Within r²SCAN+rVV10, vanadium phosphorus trisulfide (space group C2/m) is found to have a density of 3.07 g/cm3, an energy relative to the most stable decomposition products of -42 meV/atom and an atomization energy per atom of 4.33 eV atom⁻¹.
CoVO(AsO4) (space group C2/c) was studied in r²SCAN+U, where its formation energy per atom equals -1.77 eV atom⁻¹.
Within r²SCAN linear response, mean field, cubic perovskite CaCoH$_{3}$ (transition: Néel) is found to have a molecular-field Néel point from a linear-response calculation of 729 K.
Within HSE06 hybrid DFT, Cs$_{2}$N$_{2}$Pt (space group Immm) is found to have a theoretical VBM–CBM gap of 1.54 eV.